r²SCAN+rVV10 run on methyl-functionalized amorphous SiO2 (model of SiOCH) with 2.8 Si-CH3/nm² and 1.4 OH/nm², reaction Co(CO)3(NO) → Co(CO)2(NO)* + CO, surface cell area 1.45 nm² (remark: one patch of a glass that a learned potential made; the slab may have a lower form) finished: length of the new Co-O bond in the product = 2.12 angstrom